| crystal | space group | case | functional | remark | formation energy from the elements [eV atom⁻¹] | lab value |
|---|---|---|---|---|---|---|
| Pd2Bi | Cmc21 | - | HSE06 | - | -0.4 | - |
| Hf3TaAl2C2 | P-3m1 | P-3m1 order with 17% unlike pairs | r2SCAN | - | -0.8 | - |
| trigonal VW3S3Se5 | P3m1, No. 156 | - | rev-vdW-DF2 | - | -0.7 | - |
| Cs2CrF4 | I4/mmm | - | r2SCAN+rVV10 | not the ground state | -2.9 | - |
| tetragonal Sn3MgO4 | P4mm, No. 99 | - | rev-vdW-DF2 | - | -1.7 | - |
| cubic AlPt2Ti | Fm-3m, No. 225 | - | BEEF-vdW | - | -0.9 | - |
| tetragonal Ni5VAs | P4/mmm, No. 123 | - | PET-OMat-S (machine-learned potential) | - | -0.2 | - |
| Pt3PbSb2 | Cmcm | - | HSE06 | - | -0.5 | - |
| Zn3STe2 | I212121 | - | r2SCAN | - | -0.5 | - |
| orthorhombic NiCu3Ti2 | Cmmm, No. 65 | - | BLYP | doubtful: it includes the strain energy of another functional's geometry | 0.0 | - |
| åkermanite (MgCa2Si2O7) | - | - | WC | doubtful: it includes the strain energy of another functional's geometry | -3.0 | formation enthalpy = -926.2 kcal/mol, or -3.347 eV/atom (akermanite, 298 K) |
| tetragonal Nb3HfN2 | P4mm, No. 99 | - | HSE06 | - | -1.0 | - |
| Pt2Ni3B2 | C2/m | - | PET-OMat-S (machine-learned potential) | - | -0.2 | - |
| monoclinic Zn2CdCa3N2As2 | Pm, No. 6 | - | PBEsol | - | -0.7 | - |
| monoclinic BaTeCl | C2/m, No. 12 | - | HSE06 | - | -2.0 | - |
| rhombohedral BiSnTe3 | R-3, No. 148 | - | PBEsol+D3 | doubtful: it includes the strain energy of another functional's geometry | -0.1 | - |
| tetragonal Be2Hg2MgSe5 | I-4m2, No. 119 | - | revTPSS | doubtful: it includes the strain energy of another functional's geometry | -0.6 | - |
| trigonal Sn3Sc2N4 | P-3m1, No. 164 | - | PBEsol | - | -0.7 | - |
| orthorhombic WMoNb2S8 | Pmm2, No. 25 | - | r2SCAN-L | doubtful: it includes the strain energy of another functional's geometry | -1.1 | - |
| orthorhombic TiTa2Ge | Cmcm, No. 63 | - | r2SCAN | - | -0.2 | - |
| trigonal Pb5Sn6Si5 | P3m1, No. 156 | - | PBEsol | - | 0.3 | - |
| Nb2AlGa | P2/c | - | PBEsol | - | -0.3 | - |
| hexagonal GaCuZr | P63/mmc, No. 194 | - | r2SCAN | - | -0.5 | - |
| orthorhombic MnMg2CaSe4 | Fmmm, No. 69 | - | LDA | doubtful: it includes the strain energy of another functional's geometry | -1.2 | - |
| IrCo2NiGa4 | R-3m | - | GAM | - | -0.6 | - |
| Hf3Zr3PtLi | R3 | - | PET-OMat-S (machine-learned potential) | - | -0.1 | - |
| tetragonal BiAlCo2Ta2 | I-42d, No. 122 | - | HSE06 | - | -0.1 | - |
| orthorhombic Al3BP4 | Amm2, No. 38 | - | MACE-MPA-0 (machine-learned potential) | - | -0.4 | - |
| monoclinic Al2B4NAs5 | Cm, No. 8 | - | rSCAN | doubtful: it includes the strain energy of another functional's geometry | -0.1 | - |
| orthorhombic Ni3SrB | Imma, No. 74 | - | PBEsol | - | -0.2 | - |
| tetragonal MnScSi | P4/nmm, No. 129 | - | PBEsol | - | -0.7 | - |
| cubic Mg2Ho | Fd-3m, No. 227 | - | PBEsol | - | 0.0 | - |